| Crystal | System | Functional | Work function [eV] |
|---|---|---|---|
| clean Co(0001) | full inhibitor layer of ethanol (bound by EtOH → C2H5O* + ½ H2), lateral cell area 1.47 nm², 5.4 molecules per square nanometre | r²SCAN+rVV10 | 2.89 |